Simulation summary

A surface Ni atom (bonded to 4 Si, and to C and Al of the adsorbate; 0.2 Å above the adsorbate-free surface's top heavy atom) beside reacted AlEt3 (split into C4H10Al (on Ni) and C2H5 (on Si)) on bare NiSi(010), in the setting Pnma, whose b is the shortest axis (coverage 0.89 per nm²) was studied in PBEsol ΔSCF on r2SCAN+rVV10 geometries (remark: its lab check passed, but had no case like this; the thin slab distorts; the surface is metastable, as it has a lower form; other products may be lower), where its XPS chemical shift of Ni 2p3/2 from the substrate component equals -0.50 eV.